Calculated properties

Task: estimate the DFT-PBEsol result for a neutral vacant Hf site in HfTi3N4 (Pmmm) (supercell of 32 atoms).
Answer: average outward displacement of the defect's nearest neighbors 0.017 Å and max. displacement of host atoms 0.096 Å

Q: What does DFT-PBE give for Mo-site Nb in MoGeSi (I4mm) (site fraction 1/9)?
A: The energy of substitution is -0.14 eV.

Task: estimate the HSE06@PBE result for monoclinic GaAlO3(001) surface (C2/m) (11.1 Å thick film).
Answer: IP 8.01 eV

Q: What does DFT-PBE give for TiSiO4(100) surface (Cmmm) (6.2 Å thick film)?
A: The IP is 7.78 eV.

Q: What does PET-OMAD-S+D3(BJ) (machine-learned potential) give for a 2D slab of WSSe (P-3m1) (number of layers: 5)?
A: The cleavage energy Ecl is 0.95 J m-2.

Q: What does DFT-PBEsol give for a neutral H vacancy (next to 1 F) in H4PF (P63mc) (36-atom cell) (remark: doubtful)?
A: The highest spin magnetic moment among all atomic sites is 0.097 μ_B.

Task: estimate the PW91 result for TaWMo2 (Cmm2) (remark: doubtful: it includes the strain energy of another functional's geometry).
Answer: formation energy -0.07 eV/atom

Q: What does DFT-r2SCAN give for neutral antisite Hg on the Li sublattice in LiHg3 (P6_3/mmc) (supercell of 24 atoms) (remark: doubtful)?
A: The density of states N(E) averaged over approximately EF ± 0.4 eV is 0.252 states/eV per atom.

Task: estimate the TPSS result for CoAgCu2Al6 (P3m1).
Answer: density of states N(E) averaged over approximately EF ± 0.4 eV 0.223 states/eV per atom

Task: estimate the DFT-PBEsol result for the (111) surface of L12 AuAg3 (Pm-3m) (9.4 Å film).
Answer: work function Φ 4.71 eV

Task: estimate the PET-OMAD-S (machine-learned potential) result for the (11-20) surface of HgZnTe2 (R3m) (8.8 Å film).
Answer: specific surface energy 0.20 J m-2

Q: What does DFT-PBEsol give for CoNiSi2(010) surface (Pmc2_1) (17.2 Å thick film)?
A: The average nearest-neighbor distance is 2.240 Å, the z_max − z_min of the slab's atomic positions is 16.25 Å and the minimum interatomic distance is 2.189 Å.

Task: estimate the vdW-DF result for GeBiSbTe4 (R3m) (remark: doubtful: the gap is so narrow that the bands may be inverted).
Answer: mh* (harmonic average over directions) 0.986 m0

Task: estimate the PBE0@PBE result for Rb4HCl3(110) surface (P4/mmm) (6.5 Å thick film).
Answer: IP 5.07 eV

Task: estimate the SevenNet-0 (machine-learned potential) result for HfTi4N5 (Immm).
Answer: average volume per atom 10.1 Å^3/atom

Q: What does r²SCAN+rVV10 give for C-site Ge in Hf2TiCN2 (P3m1) (site fraction 1/4) (remark: doubtful: it includes the strain energy of another functional's geometry)?
A: The energy of substitution is 4.15 eV.